{"formula": "Cu (copper)", "sg": "Fm-3m, #225", "case": "interstitial H paired with Co substituting for Cu, cell with 108 lattice sites, defect–defect distance 3.15 Å, 3 bridging host atoms, H 6-fold coordinated to Cu", "xc": "r2SCAN", "remark": "a lower filling of the d orbitals may be missing", "magnetic moment on the Co atom [Bohr magnetons]": 1.87, "magnetic moment on the H atom [Bohr magnetons]": 0.00}
{"formula": "zinc-blende GaAs", "sg": "F-43m", "case": "Au on Ga's site, in its lowest form at each charge", "xc": "HSE06", "remark": "the spin is unsure", "hydrostatic strain-induced shift in formation energy for charge state q = 0 at ΔV/V = -1.5% [meV]": 27, "hydrostatic strain-induced shift in formation energy for charge state q = 0 at ΔV/V = +1.5% [meV]": -27, "E_f(ε) − E_f(0) for charge state q = 0, biaxial strain ε = -2% in the (001) plane, most favorable orientation [meV]": -100, "E_f(ε) − E_f(0) for charge state q = 0, biaxial strain ε = +2% in the (001) plane, most favorable orientation [meV]": -118, "strain-induced shift in formation energy for the lowest-energy defect orientation, uniaxial stress along [110], -1% strain, q = 0 [meV]": -13, "strain-induced shift in formation energy for the lowest-energy defect orientation, uniaxial stress along [110], +1% strain, q = 0 [meV]": -64}
{"formula": "transition state for O penetration into the Sc-terminated ScSi(010) surface", "case": "axes c < a < b, 1.7 O atoms/nm², between its most stable site up to 2.15 Å deep and that 2.15 to 4.3 Å deep", "xc": "rev-vdW-DF2", "remark": "run without spin, though it may be magnetic", "lower transverse-mode frequency of oxygen in the rigid-lattice approximation [cm-1]": 421, "frozen-host vibration frequency of the oxygen atom for the harder of its two modes transverse to the path [cm-1]": 435}
{"formula": "one zirconium atom on free-standing monolayer 1H-MoTe2 with oxygen in place of one tellurium of the upper face", "xc": "r2SCAN+rVV10", "remark": "not checked against measurements; assumes that the spin changes freely; at its deepest site the atom has taken the place of one Mo, which it pushed off", "through-sheet diffusion barrier from the deepest site [eV]": 4.27}
{"formula": "Rh (rhodium metal)", "sg": "Fm-3m, #225", "case": "Mn_Rh–Mn_Rh defect pair, 108-site supercell, r = 3.78 Å, lattice-site spacing 3.81 Å, 4 shared neighbours of the host, ↑↑ moments", "xc": "r2SCAN", "remark": "this method missed its lab check on indium's pairs in Cu and Ag; this functional magnetizes the host in some of these cells, perhaps spuriously", "binding energy (positive for attraction) [eV]": -0.030}
{"formula": "AlH(CH3)2* → AlH(CH3)* + CH3* on aluminum-terminated θ-CuAl2(001) with 2.2 preadsorbed dimethylaminopropoxide/nm²", "case": "1.83 nm² cell, dmap: 1-dimethylamino-2-propoxide", "xc": "optB88-vdW//rev-vdW-DF2", "remark": "this method puts whole depositions too far uphill; the layer rearranges into a higher form than its reference, and a lower one may exist; the surface itself rearranges", "energy change of the surface reaction, each species adsorbed on its own [eV]": -0.16}
{"formula": "the reaction CHCHCHCHC* → CCHCHCHC* + H* on Pt(111)", "xc": "r2SCAN+rVV10//rev-vdW-DF2", "remark": "the same calculation in rev-vdW-DF2 missed its lab check", "forward activation barrier from the adsorbed reactant [eV]": 0.57}
{"formula": "alpha-aluminum oxide", "sg": "R-3c, #167", "case": "point defect Fe(i), total magnetization (μB): 3 for q = +1, 2 for q = 0", "xc": "HISS", "remark": "this method missed its lab check", "(+1/0) thermodynamic transition level above the valence band edge [eV]": 7.64, "donor ionization energy (+1/0) [eV]": 1.81}
{"formula": "OH-terminated α-cristobalite SiO2(101) with 4.9 single Si-OH groups per nm²", "case": "band of the rock of CH3 bonded to Si (mixed with the motion of the slab's own bonds; the 3rd highest in wavenumber of 3 such; one mode per cell) at the reacting site after the step O-H* + SiMe3(NMe2) → O-SiMe3* + HNMe2, cell area 1.6 nm²", "xc": "PBEsol", "remark": "such values missed their lab check in r2SCAN+rVV10; the product may have lower forms; less sure, as it couples to atoms that were held", "harmonic frequency [cm-1]": 653}
{"formula": "ZrSiO4 (zirconium silicate)", "sg": "I41/amd, #141", "case": "F(O)-Va(O) complex, spin-1/2 center with charge -2, near-Cs symmetry", "xc": "r2SCAN on HSE06 geometries", "combined contribution of all fluorine atoms to the net spin magnetisation [electrons]": 0.00, "combined contribution of all oxygen atoms to the net spin magnetisation [electrons]": 0.24, "combined contribution of all silicon atoms to the net spin magnetisation [electrons]": 0.19, "combined contribution of all zirconium atoms to the net spin magnetisation [electrons]": 0.57}
{"formula": "Si vacancy with 2 N in place of 2 C beside it near the interface of nitrided SiO2 on the polar faces of 4H-SiC", "case": "3.2 Å deep on the 4H-SiC side of interface 1, nitrided SiO2/Si-face 4H-SiC(0001)", "xc": "HSE06", "remark": "one site in one model; a broken-symmetry spin state; this method missed its lab check", "trap energy ET − EV for the 0/-1 transition, with EV of 4H-SiC [eV]": 1.54}
{"formula": "gaseous Ba(C5Me5)2(thf)2", "case": "from the crystal structure (C2/c, Z = 4, primitive cell)", "xc": "rev-vdW-DF2", "smallest harmonic vibrational wavenumber ν̃_min [cm-1]": 15}
{"formula": "ligand-exchange pathway from SiH2I2 + Ga(CH3)3 to SiHI2CH3 + GaH(CH3)2 in the gas phase", "xc": "ωB97X-D3(BJ)", "r(Si–H) of the reacting bond in the first reactant [Å]": 1.48, "Mayer's bond order for the reacting silicon-hydrogen bond in the first-listed reactant": 0.94, "first reactant's Hirshfeld charge on silicon [e]": 0.24, "reacting Ga-C bond distance in reactant 2 [Å]": 1.97, "second-reactant Mayer bond order for the Ga–C bond that undergoes reaction": 1.03, "Hirshfeld charge on Ga in the second reactant [e]": 0.52}
{"formula": "α-tin monoxide", "sg": "P4/nmm, #129", "case": "H(i)-H(i) complex, q = 0, C_4v", "xc": "r2SCAN", "length of the defect's H-H bond [Å]": 0.753, "net spin magnetic moment [Bohr magnetons]": 0}
{"formula": "the reaction Zr(CH3CH(CH2)CH3)Cp2Cl* → Zr(CH3C(CH2)CH3)Cp2Cl* + H* on Al-terminated D023-ZrAl3(110)", "xc": "harmonic transition-state theory on rev-vdW-DF2", "remark": "this method missed its lab check on barriers", "log10 of the rate constant of the forward reaction in s⁻¹ at 200 °C": 2.6, "log10 of the rate constant of the forward reaction in s⁻¹ at 300 °C": 4.4, "log10 of the rate constant of the forward reaction in s⁻¹ at 400 °C": 5.8, "log10(k_rev/s⁻¹) at 300 °C, per site at unit coverages": 5.1}
{"formula": "In-Ga-O in the amorphous phase (In:Ga at. ratio 1:5)", "case": "O atom (bonded to 3 Ga; 2.33 Å from the defect) at an O vacancy holding one H (charge -1; as H on metal; the missing O was bonded to 4 Ga; nearest metals Ga at 1.4 Å, Ga at 1.8 Å, Ga at 2.3 Å, Ga at 2.5 Å and Ga at 3.3 Å)", "xc": "r2SCAN", "remark": "not checked against measurements; a learned potential made the glass; it may ionize in a larger cell; metals trap two of the electrons, and in HSE06 such forms are almost never as stable as charge +1; without the cell's charged background, about 0.2 eV higher per unit of positive charge; with the core hole its sign may differ", "initial-state ΔBE(O 1s) vs. the O mean in the defect-free film [eV]": -0.11, "defect-induced initial-state shift in the O 1s binding energy of the same atom [eV]": 0.03}
{"formula": "In-Zn-O in the amorphous phase (In:Zn at. ratio 1:3)", "case": "O atom (neighbours Zn at 2.04 Å (which has 4 O), Zn at 2.12 Å (5 O), In at 2.14 Å (6 O), In at 2.17 Å (5 O)), defect-free quenched configuration #5, spectral broadening 1 eV, measured ZnO peak used as the energy calibration standard", "xc": "LAK with a full core hole on r2SCAN geometries", "remark": "not checked against measurements; a learned potential made the glass", "O K-edge absorption cross section at the 1st of 2 peaks [Mb]": 1.04, "absolute height of the 2nd of 2 peaks in the oxygen K-edge absorption spectrum [Mb]": 0.77}
{"formula": "rhombohedral molybdenum disulphide", "case": "point defect Be(Mo)", "xc": "DD-RSH-CAM", "remark": "a lower state may be missing", "acceptor ionization energy (0/-1) [eV]": 0.29, "(0/-1) thermodynamic transition level below the conduction band edge [eV]": 1.03, "(-1/-2) thermodynamic transition level above the valence band edge [eV]": 0.76, "(-1/-2) thermodynamic transition level below the conduction band edge [eV]": 0.56}
{"formula": "Mo3Si (trimolybdenum silicide)", "sg": "Pm-3n, #223", "case": "S bound to the Si vacancy, sulfur absorbed from gaseous S2 at a site bordered by 12 Mo, counting the cost of creating the vacancy by moving one Si to its elemental phase", "xc": "r2SCAN", "remark": "not checked against measurements", "energy of solution ΔE_sol (ZPE not included) [eV]": 1.92, "zero-point-corrected energy of solution ΔE_sol [eV]": 1.93}
{"formula": "m-zirconium dioxide", "case": "F(O)-F(O) complex, charge +1, spin 1/2, on the O site with 3 Zr at a mean 2.09 Å and the O site with 3 Zr at a mean 2.09 Å, about C1 symmetry, nucleus: Zr with 5 O at 2.11 to 2.20 Å and 2 F at 2.21 Å, with the most spin", "xc": "r2SCAN on HSE06 geometries", "remark": "hardly checked against measurements for such a metal; much of the isotropic part may be the PAW potential's error; the isotropic part is numerically unsure by about 3 MHz; the orbital term is left out, and may be large; the isotropic part lacks core polarization; in a test radical the isotropic part was over 25% off the all-electron value", "isotropic hyperfine parameter a for zirconium-91 [MHz]": 73.3}
{"formula": "amorphous In-Zn oxide (In:Zn = 1:1)", "case": "In atom (bonded to 5 O and 1 H; to 5 O without the defect; 1.85 Å from the defect) at interstitial H (charge -1; as H on metal; nearest metals In at 1.8 Å, In at 1.9 Å, Zn at 2.9 Å, Zn at 3.0 Å and Zn at 3.2 Å)", "xc": "LAK on r2SCAN geometries", "remark": "such values missed their lab check, which had only other elements; a learned potential made the glass; usually not the lowest form at this charge", "¹¹⁵In nuclear quadrupole coupling constant (C_Q) [MHz]": 202}
{"formula": "CdSe (cadmium selenide)", "sg": "P63mc, #186", "case": "wurtzite phase, under uniaxial tensile stress in the [0001] direction", "xc": "r2SCAN", "volume change at 1% tensile strain [%]": 0.3, "volume change at 2.5% tensile strain [%]": 0.9, "volume change at 5% tensile strain [%]": 1.9, "volume change at 7.5% tensile strain [%]": 2.9, "volume change at 10% tensile strain [%]": 4.1, "volume change at 12.5% tensile strain [%]": 5.4}
{"formula": "the gas-phase dissociation MnCp(CO)2(PH3)⁺ → MnCp(CO)(PH3)⁺ + CO", "xc": "ωB97M-V//ωB97X-D3(BJ)", "remark": "not checked against measurements; far from the other functionals; the double hybrid and the other functionals disagree; a ground state's spin is unsure", "D(0 K) [eV]": 0.85}
{"formula": "c-boron arsenide", "case": "point defect Ti(B), minimum-energy configuration at every charge state", "xc": "HSE06", "remark": "not checked against measurements", "triply degenerate eigenvalue of the elastic dipole tensor (q = -1, EF = Ev, > 0 for dilatation of the crystal) [eV]": 18.8}
{"formula": "h-boron nitride", "sg": "P63/mmc, #194", "case": "C(B)-Mg(B) complex, at the measured lattice, charge 0, atom: N with 1 C at 1.30 Å, 1 B at 1.44 Å and 1 Mg at 1.94 Å, 1.3 Å from the defect", "xc": "r2SCAN ΔSCF", "remark": "such values missed their lab check", "N 1s core-level shift relative to the perfect crystal [eV]": -0.45, "initial-state N 1s binding-energy shift with respect to the pristine crystal [eV]": -0.36, "final-state contribution to the N 1s core-level shift relative to the perfect crystal [eV]": -0.09}
{"formula": "F/a-HfO2 at 6.7 F atoms nm⁻²", "case": "Cl atom (bonded to B) of intact adsorbed BCl3, adsorbate coverage of 0.84 per nm²", "xc": "HSE06 ΔSCF on r2SCAN+rVV10 geometries", "remark": "not checked against measurements; one small patch, and a learned potential made the glass; the surface is metastable, as it has a lower form", "EB(Cl 2p3/2) − EB(Cl 2p3/2, Cl bonded to B in BCl3 gas) [eV]": -2.34}
{"formula": "IrAl", "sg": "Pm-3m, #221", "case": "vacancy-mediated Sc diffusion, Al-site substitutional–vacancy pair, vacancy also on the Al site", "xc": "RPBE on r2SCAN geometries", "remark": "not checked against measurements", "solute–vacancy binding energy (positive = attractive) [eV]": 0.00}
{"formula": "4H-silicon carbide", "sg": "P63mc, #186", "case": "Mg(Si)-Si(C) complex, minimum-energy configuration at every charge state", "xc": "r2SCAN", "remark": "not checked against measurements", "acceptor ionization energy (0/-1) [eV]": 1.12, "pressure coefficient of the energy separation from the VBM up to the (0/-1) level [meV/GPa]": 12, "∂(E_CBM − ε(0/-1))/∂P [meV/GPa]": -10}
{"formula": "amorphous In-Ga oxide (In:Ga = 1:1)", "case": "O atom (bonded to 1 In and 2 Ga; 3.64 Å from the defect) at an O vacancy (charge +2; the missing O was bonded to 3 In and 1 Ga; nearest metals In at 2.0 Å, In at 2.1 Å, Ga at 2.3 Å, In at 2.5 Å and Ga at 3.3 Å)", "xc": "LAK on r2SCAN geometries", "remark": "such values missed their lab check; a learned potential made the glass", "C_Q(¹⁷O) [MHz]": 5.72}
{"formula": "NH3-assisted Sn-O hydrolysis step in aqueous etching of SnO2 (modeled by the Sn(OH)3-OSn(OH)3 cluster)", "case": "3 extra explicit H2O, [etchant] = 1 M, hydrolysis pathway", "xc": "PBE0-D3(BJ)/SMD//B3LYP-D4", "remark": "this method missed its lab check; the metal has fewer neighbors than in many solids, so may react far more easily than its film; the metal may hold too few waters; ωB97M-V's barriers on metals are below measured ones; forms with a further bridge, which can be much lower, were left out", "Gibbs free energy barrier at 25 °C (largest rise from the reactants or any preceding minimum) [kJ mol⁻¹]": 44.6, "log10 of the Eyring rate constant per bond (s⁻¹) at 25 °C and 1 M etchant": 5.0}
{"formula": "Al (aluminum)", "sg": "Fm-3m, #225", "case": "randomly distributed substitutional Ni on Al sites, 12.0 defects per 100 lattice sites", "xc": "PBEsol", "atomic RMSD from ideal lattice sites [Å]": 0.15, "ε_max, largest principal strain against the volume-matched perfect crystal, in any cell, ±2 pp [%]": 0.9}
{"formula": "RuTi", "sg": "Pm-3m, #221", "case": "vacancy-mediated Os diffusion, Ti-site substitutional–vacancy pair, vacancy also on the Ti site", "xc": "PBEsol on r2SCAN geometries", "remark": "not checked against measurements; an upper bound; activation energies built on it missed their lab check", "activation energy for migration in three dimensions [eV]": 2.98, "energy of the highest solute–vacancy exchange transition state above the lowest-energy solute–vacancy pair [eV]": 1.97}